Calculated properties

Task: estimate the RPBE//rev-vdW-DF2 result for the reaction Ru(cymene)(chd)* → Ru(cyclo[C(C(CH3)2)CHCHC(CH3)CHCH])(chd)* + H* on Ru(0001) precovered with 3.8 NH per nm² (1.59 nm² cell, chd: 1,3-cyclohexadiene, cymene: p-cymene) (remark: the barrier may be too high, as the path starts above the reactants' lowest state; it binds differently on the clean surface).
Answer: energy of the transition state less that on the clean surface, both relative to the gas 1.06 eV

Task: estimate the rev-vdW-DF2 result for MoHCp(CO)3 adsorbed on Mo(110) (remark: this method missed its lab check on binding energies; some starts fell apart, so it may be short-lived).
Answer: harmonic free energy of adsorption at 10 Pa (200 °C) -3.91 eV, harmonic free energy of adsorption at 10 Pa (300 °C) -3.57 eV and harmonic free energy of adsorption at 10 Pa (400 °C) -3.23 eV